Computed values

* FrTaTeO$_{6}$ (Imma, no. 74): r²SCANh net spin moment 0.00 μB/atom
* MoFe$_{3}$Al$_{2}$ (P$\bar{3}$m1, no. 164): r²SCAN net spin moment 0.00 μB/atom
* CsRu$_{8}$Si$_{6}$As$_{2}$ (P4/mmm, no. 123): r²SCAN net spin moment 0.00 μB/atom
* CaY$_{2}$PN$_{4}$F (I4/mcm, no. 140): r²SCAN net spin moment 0.00 μB/atom
* Ti$_{3}$NbGaGe$_{7}$ (Imm2, no. 44): r²SCAN net spin moment 0.00 μB/atom
* Ti2RuAu2 (I4/mmm): r²SCAN (remark: the magnetic order is undecided) net spin moment 0.00 μB/atom
* Fe2CoSn (Cmcm): r²SCAN net spin moment 1.84 μB/atom
* CsHf3Te3 (P63/m): r²SCAN+rVV10 net spin moment 0.00 μB/atom
* ZrNb$_{6}$Al$_{5}$ (P6/mmm, no. 191): r²SCAN (remark: the magnetic order is undecided) net spin moment 0.00 μB/atom
* BAsO$_{3}$ (R3c, no. 161): HSE06 net spin moment 0.00 μB/atom
* RbSc$_{3}$Ta$_{2}$Te$_{2}$O$_{16}$ (P2/c, no. 13): r²SCAN net spin moment 0.00 μB/atom
* Lu3Al5O12 (Ia-3d): r²SCAN net spin moment 0.00 μB/atom